Simulation summary

## amorphous SiO₂ film surface with an areal OH density of 4.1/nm², reaction O-H* + Ru(chd)(CO)3 → O-Ru(CO)3(chd·H)* (Ru(chd)(CO)3 = tricarbonyl(1,3-cyclohexadiene)ruthenium) at a full inhibitor layer of (dimethylamino)trimethylsilane (bound by SiMe3(NMe2) + H* → SiC3H9* + C2H7N; 2.8 per nm²), less one molecule per cell,, 1.45 nm² cell, gas at 10 Pa
transition-state theory on optB88-vdW//r²SCAN+rVV10 results
remark: not checked against measurements; one patch of a glass that a learned potential made; the product can fall back, so it assumes a further step that takes 1 s; the slab has a lower form; with estimated vibrations
log₁₀ of the net reaction rate per surface site (s⁻¹) at 150 °C, side reactions ignored: -14.2
log₁₀ of the net reaction rate per surface site (s⁻¹) at 250 °C, side reactions ignored: -14.0
log₁₀ of the net reaction rate per surface site (s⁻¹) at 350 °C, side reactions ignored: -14.2